Calculated properties

Calculations on the gas-phase reaction Ru(dmbd)(CO)3 → Ru(CO)3 + dmbd (dmbd: 2,3-dimethylbutadiene) with CCSD(T)//PBE0-D3(BJ) (remark: not checked against measurements) yield a reaction enthalpy at 298 K of 289.1 kJ/mol. Calculations on the gas-phase reaction Rh(EtCp)(cod) → Rh(cod) + EtCp (cod: 1,5-cyclooctadiene) with CCSD(T)//PBE0-D3(BJ) (remark: not checked against measurements) yield a reaction enthalpy at 298 K of 417.2 kJ/mol. With r2SCAN-D4//PBE0-D3(BJ), we obtain for the gas-phase reaction PH2(OMe) → PH + MeOH (remark: not checked against measurements) a reaction enthalpy at 298 K of 212.3 kJ/mol. With r2SCAN-D4//PBE0-D3(BJ), we obtain for the gas-phase reaction Al(CH2CHCH2)Cl2 → Al(CH2CHCH)Cl + HCl (remark: not checked against measurements) a reaction enthalpy at 298 K of 249.6 kJ/mol. Calculations on the gas-phase reaction between MoCl5 and SiH2 yielding the insertion product Mo(SiH2Cl)Cl4 with PBE0-D3(BJ)//ωB97X-D3(BJ) (remark: the same calculation in ωB97M-V missed its lab check on transition metals' reaction enthalpies) yield a reaction enthalpy at 298 K of -300.3 kJ/mol. Calculations on the gas-phase reaction GeH3(nPr) → GeH2 + C3H8 with r2SCAN-D4//PBE0-D3(BJ) (remark: not checked against measurements) yield a reaction enthalpy at 298 K of 145.8 kJ/mol. With RPBE//PBE0-D3(BJ), we obtain for the gas-phase reaction Cu(iPr-amd) → Cu + iPr-amd (iPr-amd: N,N'-diisopropylacetamidinate) (remark: not checked against measurements) a reaction enthalpy at 298 K of 210.4 kJ/mol. Calculations on the gas-phase reaction SiI2(CH3)2 → SiI2CH2 + CH4 with PBE0-D3(BJ) (remark: not checked against measurements) yield a reaction enthalpy at 298 K of 243.3 kJ/mol and a reaction entropy at 298 K and 1 bar of 142 J/(mol K). Calculations on the gas-phase reaction ZnMe(NEtMe) → ZnHMe + MeN=CHMe with r2SCAN-D4//PBE0-D3(BJ) (remark: not checked against measurements) yield a reaction enthalpy at 298 K of 91.9 kJ/mol. With rev-vdW-DF2//PBE0-D3(BJ), we obtain for the gas-phase reaction Al(CH3)ClI → AlI + CH3Cl (remark: not checked against measurements) a reaction enthalpy at 298 K of 266.2 kJ/mol. Calculations on the gas-phase reaction PtMe2(cod) + HF → PtMeF(cod) + CH4 (cod: 1,5-cyclooctadiene) with ωB97M-V//PBE0-D3(BJ) (remark: not checked against measurements) yield a reaction enthalpy at 298 K of -47.2 kJ/mol, a Gibbs energy of reaction at 298 K and 1 bar of -48 kJ/mol, a Gibbs energy of reaction at 500 K and 1 bar of -48 kJ/mol and a Gibbs energy of reaction at 700 K and 1 bar of -47 kJ/mol. Calculations on the gas-phase reaction Mo(O)HBr3 → MoOBr2 + HBr with ωB97M(2)//PBE0-D3(BJ) (remark: not checked against measurements) yield a reaction enthalpy at 298 K of 72.6 kJ/mol. With rev-vdW-DF2//PBE0-D3(BJ), we obtain for the gas-phase reaction CHF3 → CF3 + H (remark: not checked against measurements) a reaction enthalpy at 298 K of 433.4 kJ/mol. With PBE0-D3(BJ)//ωB97X-D3(BJ), we obtain for the gas-phase abstraction Ni(tmeda)Cl2 + H → Ni(CH3N(CH3)CH2CHN(CH3)CH3)Cl2 + H2 (tmeda: tetramethylethylenediamine) (remark: the same calculation in ωB97M-V missed its lab check on transition metals' reaction enthalpies; spin-contaminated) a reaction enthalpy at 298 K of -66.5 kJ/mol. With ωB97M-V//ωB97X-D3(BJ), we obtain for the gas-phase protolysis SiH(CH3)3 + HCl → SiCl(CH3)3 + H2 a reaction enthalpy at 298 K of -103.6 kJ/mol, a Gibbs energy of reaction at 100 °C and 1 bar of -94.3 kJ/mol, a Gibbs energy of reaction at 200 °C and 1 bar of -92.1 kJ/mol, a Gibbs energy of reaction at 300 °C and 1 bar of -90.2 kJ/mol and a Gibbs energy of reaction at 400 °C and 1 bar of -88.4 kJ/mol. With r2SCAN-D4//ωB97X-D3(BJ) (ωB97X-V for some structures), we obtain for the gas-phase abstraction Ni(dmap)2 + H → Ni(CH3N(CH2)CH2CH(CH3)O)(dmap) + H2 (dmap: 1-dimethylamino-2-propoxide) (remark: the same calculation in ωB97M-V missed its lab check on transition metals' reaction enthalpies; spin-contaminated) a reaction enthalpy at 298 K of -95.4 kJ/mol. Calculations on the gas-phase reaction W(NtBu)2(NMe2)2 + H2O → W(NtBu)2(NMe2)(OH) + HNMe2 with ωB97M(2)//PBE0-D3(BJ) (remark: not checked against measurements) yield a reaction enthalpy at 298 K of -10.5 kJ/mol. Calculations on the gas-phase reaction RuF5 + NH3 → RuF4(NH2) + HF with r2SCAN-D4//PBE0-D3(BJ) (remark: not checked against measurements) yield a reaction enthalpy at 298 K of -52.1 kJ/mol. With optB88-vdW//PBE0-D3(BJ), we obtain for the gas-phase reaction IrF4 → IrF3 + F (remark: not checked against measurements) a reaction enthalpy at 298 K of 426.4 kJ/mol. With ωB97M-V//ωB97X-D3(BJ), we obtain for SiF4 + Al(CH3)2Cl → SiClF3 + Al(CH3)2F (gas-phase ligand exchange) (remark: not checked against measurements) a reaction enthalpy at 298 K of 30.4 kJ/mol, a Gibbs energy of reaction at 100 °C and 1 bar of 24.8 kJ/mol, a Gibbs energy of reaction at 200 °C and 1 bar of 23.2 kJ/mol, a Gibbs energy of reaction at 300 °C and 1 bar of 21.6 kJ/mol and a Gibbs energy of reaction at 400 °C and 1 bar of 20.0 kJ/mol. Calculations on the gas-phase reaction Al(N(CH3)2)2(EtCp) → Al(N(CH3)2)(EtCp) + N(CH3)2 with optB88-vdW//PBE0-D3(BJ) (remark: not checked against measurements) yield a reaction enthalpy at 298 K of 333.4 kJ/mol. Calculations on the gas-phase protolysis Pt(MeCp)(CH3)3 + N2H4 → Pt(NH2NH)(MeCp)(CH3)2 + CH4 with ωB97M-V//ωB97X-D3(BJ) (remark: this method missed its lab check on transition metals' reaction enthalpies) yield a reaction enthalpy at 298 K of 0.9 kJ/mol, a Gibbs energy of reaction at 100 °C and 1 bar of 16.9 kJ/mol, a Gibbs energy of reaction at 200 °C and 1 bar of 20.7 kJ/mol, a Gibbs energy of reaction at 300 °C and 1 bar of 24.4 kJ/mol and a Gibbs energy of reaction at 400 °C and 1 bar of 28.0 kJ/mol. Calculations on the gas-phase reaction Rh(acac)(C2H4)2 + NH3 → Rh(NH2)(C2H4)2 + Hacac (acac: acetylacetonato) with PBE0-D3(BJ) (remark: not checked against measurements) yield a reaction enthalpy at 298 K of 158.1 kJ/mol and a reaction entropy at 298 K and 1 bar of 62 J/(mol K). With rev-vdW-DF2//PBE0-D3(BJ), we obtain for the gas-phase reaction BH2F → BF + H2 (remark: not checked against measurements) a reaction enthalpy at 298 K of 206.0 kJ/mol.